DFT results

| compound | space group | case | method | remark | highest optical phonon frequency at Γ [1/cm] |
|---|---|---|---|---|---|
| Br4 Ge1 K2 | C2/m, No. 12 | (001)-plane biaxial strain: +1%, cell clamped out of plane | PBEsol | without LO-TO splitting | 151 |